Q: What does r2SCAN+rVV10 give for the reaction HfCl4 → HfCl3* + Cl* at a full inhibitor layer of pentanenitrile (bound by BuCN → C5H8N* + ½ H2; 2.7 per nm²) on clean W(110) (1.48 nm² cell)?
A: The transition-state Bader charge of the reacting W atom is 0.04 e, the transition-state Bader charge of the reacting Hf atom is 2.40 e and the transition-state Bader charge of the reacting Cl atom is -0.68 e.